Simulation summary

We ran r2SCAN on SmAgS2 (space group P43212) and found that its CBM effective mass is 0.86 m_e.
When cubic Co4HfMg (space group F-43m, No. 216) is calculated with r2SCAN + spin-orbit coupling, the Hf orbital magnetic moment (spin quantization axis along a) is -0.025 μ_B and the Co orbital magnetic moment (spin quantization axis along a) is 0.086 μ_B.